First-principles data

Compound, Space group, Case, Method, Remark, Formation energy [eV]
cubic ordered CdSe₀.₇₅S₀.₂₅, P4̄3m, "neutral sulfur-on-selenium antisite (SSe), 32-atom cell, from the pure elements", MACE-MPA-0 (machine-learned potential), -, 0.0
HfZrO4, I41/a, "neutral O vacancy, 24-atom cell, from the pure elements", r2SCAN meta-GGA, -, 6.5
face-centered cubic Au, -, "neutral nitrogen interstitial (Nᵢ), 27-atom cell, from the pure elements", DFT (PBE), doubtful, 4.0
trigonal SnPt₃S₂Se₆, P3m1, "neutral sulfur monovacancy (VS) (next to 3 Sn), 36-atom cell, from the pure elements", r²SCAN+D3(BJ)-ATM, doubtful: it includes the strain energy of another functional's geometry, 1.8
monoclinic Os₄Cd₃Si₃, C2/m, "neutral cadmium monovacancy (VCd) (next to 4 Cd and 8 Os), 30-atom cell, from the pure elements", PET-MAD-S 1.6 (machine-learned potential), -, 0.6
orthorhombic SnO, Pmn2₁, "neutral hydrogen interstitial (Hᵢ), under +2.4% of biaxial strain in the (010) plane, 32-atom cell, Sn-rich", rVV10, -, 1.0
PtCu4, Immm, "neutral Pt vacancy, 35-atom cell, Cu-rich", DFT (PBEsol), -, 1.2
trigonal Ge₃Si₂C, P3m1, "neutral silicon-on-carbon antisite (SiC), 24-atom cell, from the pure elements", MACE-MPA-0 (machine-learned potential), -, -1.6
tetragonal LaSc₂S₄I, P4/mmm, "neutral sulfur monovacancy (VS), 32-atom cell, from the pure elements", DFT (PBEsol), -, 3.0
TaWC2, Pmm2, "neutral W-on-Ta antisite, 32-atom cell, from the pure elements", rev-vdW-DF2, doubtful: it includes the strain energy of another functional's geometry, 0.0
monoclinic Pt₃Ni₅Si₈, Pm, "neutral silicon monovacancy (VSi) (site 1 of 8), 32-atom cell, from the pure elements", r2SCAN meta-GGA, doubtful: it includes the strain energy of another functional's geometry, 1.3
rhombohedral ordered MgZr₀.₅Ti₀.₅S₃, R3, "neutral magnesium-on-zirconium antisite (MgZr), 40-atom cell, from the pure elements", DFT (PBE), -, 3.8
trigonal ordered W₀.₅Mo₀.₅S₀.₂₅Se₁.₇₅, P3m1, "neutral sulfur-on-tungsten antisite (SW) (next to 3 S and 3 Se), 36-atom cell, from the pure elements", PBE+D3(BJ), -, 4.7
monoclinic LaYTa₂O₈, P2, "neutral native tantalum interstitial (Taᵢ), 24-atom cell, from the pure elements", vdW-DF-cx, doubtful: it includes the strain energy of another functional's geometry, 4.5
monoclinic ordered CoGe₀.₅Si₀.₅, P2₁, "neutral silicon monovacancy (VSi) (next to 7 Co, 5 Ge and 1 Si), 32-atom cell, from the pure elements", DFT (PBEsol), -, 2.6
ScAl3O6, Cm, "neutral Al vacancy (site 2 of 3), 30-atom cell, from the pure elements", revPBE, doubtful: it includes the strain energy of another functional's geometry, 10.6
tetragonal ordered In₀.₅Ga₀.₂₅Al₀.₂₅N, I4̄, "neutral oxygen interstitial (Oᵢ), 32-atom cell, from the pure elements", DFT-LDA, doubtful: it includes the strain energy of another functional's geometry, 0.1
tetragonal H₄Pb₂CuO₄Cl₂, P4mm, "neutral oxygen monovacancy (VO), 26-atom cell, from the pure elements", DFT (PBEsol), doubtful, 3.4
rhombohedral YTeF, R3̄m, "neutral fluorine monovacancy (VF), 24-atom cell, from the pure elements", DFT (PBEsol), doubtful, 4.7
monoclinic ordered In₀.₂₅Ga₀.₂₅Al₀.₅N, Pm, "neutral copper interstitial (Cuᵢ), 32-atom cell, from the pure elements", AM05, doubtful: it includes the strain energy of another functional's geometry, 5.0
trigonal Cd₃S₂Se, P3m1, "neutral selenium monovacancy (VSe), 24-atom cell, from the pure elements", SevenNet-l3i5+D3(BJ) (machine-learned potential), -, 2.7
hexagonal ordered Ge₁.₅Si₁.₅N₄, P6̄, "neutral nitrogen monovacancy (VN) (next to 2 Ge and 1 Si), 28-atom cell, from the pure elements", PBE+D3(BJ), doubtful: it includes the strain energy of another functional's geometry, 3.1
tetragonal ordered ZnTe₀.₅Se₀.₂₅S₀.₂₅, P4̄2m, "neutral tellurium-on-sulfur antisite (TeS), 32-atom cell, from the pure elements", PET-MAD-S 1.6 (machine-learned potential), -, 0.7
trigonal PtPdTe₂Se₂, P3m1, "neutral tellurium monovacancy (VTe) (site 4 of 4), 36-atom cell, from the pure elements", PET-OMat-S (machine-learned potential), -, 1.0